Calculated properties

PBEsol on HSE06 geometries predicts that the Re_Ga defect in β-Ga₂O₃ (C2/m, No. 12) (spin-1 defect with charge +2, at the gallium site surrounded by 6 oxygen atoms at an average of 2.00 Å, symmetry close to C1) has an integrated spin density summed over all Ga sites of 0.09 electrons, an integrated spin density summed over all O sites of 0.53 electrons and an integrated spin density summed over all Re sites of 1.38 electrons.